Computed values

[r²SCAN+SOC] rhombohedral Pt5Cu3 [R-3m, rhombohedral]: average DOS within approximately ±0.4 eV of the Fermi level = 0.694 states/eV per atom